Simulation summary

At the r2SCAN+rVV10 level, the band of the rock of CH3 bonded to C (mixed with the O-C stretch of CH2 bonded to C and O; C-C stretch of CH3 bonded to C; the 2nd highest in wavenumber of 3 such; 3 modes per cell) at the reacting site after the step O-H* + Si(OEt)4 → O-Si(OEt)3* + EtOH on OH-terminated amorphous InGaZnO₄ (6.9 OH nm⁻²) (cell area 1.2 nm²) (remark: such values missed their lab check in r2SCAN+rVV10; one small patch, and a learned potential made the glass; the product may have lower forms) shows an intensity-weighted harmonic frequency ΣI_iω_i/ΣI_i of 1119 cm⁻¹ and a harmonic wavenumber after deuteration (H → D) of 970 cm⁻¹. According to PBEsol, the band of the O-H stretch of OH bonded to Si (2 modes per cell) at the reacting site after the step O-H* + O-HfBr3* → (O)2HfBr2* + HBr (earlier: HfBr4 binds at O-H and loses Br as HBr) on OH-terminated amorphous SiO₂ (4.1 OH nm⁻²) (cell area 1.5 nm²) (remark: such values missed their lab check in r2SCAN+rVV10; one small patch, and a learned potential made the glass; the product may have lower forms) has an intensity-weighted harmonic frequency ΣI_iω_i/ΣI_i of 3722 cm⁻¹.